Compound & Symmetry & System & Functional & Theoretical bandgap [eV] \\
\hline
V4Cr5 & C2/m & - & vdW-DF2 & 0.0 \\
cadmium germanium nitride & I-42d & - & vdW-DF-C09 & 0.9 \\
(100) HgZnS2 surface & Pna21 & 10.2-Å-thick slab & PBEsol & 1.2 \\
Cs2SnBrClI2 & C2/m & - & LDA & 0.9 \\
(100) TaCoNi2 surface & I-4m2 & 3.6-Å-thick slab & HSE06 & 0.0 \\
Au2AgAl & P4/mmm & (110) surface, 8.7 Å film & HISS & 0.0 \\
NbW4Mo2 & Fmm2 & (100) surface, 7.9 Å film & HISS & 0.0 \\
USeO5 & P21/m & two-dimensional crystal, 1-layer-thick film & rVV10 & 2.1 \\
(001) PtPd4Cu4 surface & I4/mmm & 7.4-Å-thick slab & rev-vdW-DF2 & 0.0 \\
Ni8P & I4/mmm & - & HSE12s & 0.0 \\
Hf5NbRu6 & Immm & (001) surface, 13.6 Å film & r²SCAN & 0.0 \\
K2PtI4 & P4/mmm & - & TPSS & 1.3 \\